Simulation summary

With PBEsol on HSE06 geometries, we obtain for a defect pair of a missing Si atom and vanadium on the Si site in 4H-SiC (4H polytype, charge -1, spin 1, on the hexagonal site of Si and the quasi-cubic site of Si, about Cs symmetry, nucleus: V with 4 C at 1.77 to 2.01 Å, part of the defect, 3.1 Å from the atom with the most spin) (remark: transition-metal guests' couplings missed their lab check; the orbital term is left out, and may be large) an isotropic part of the ⁵¹V A tensor of -0.15 MHz and an A_dip(⁵¹V) (A∥ = A_iso + 2A_dip) of 0.76 MHz.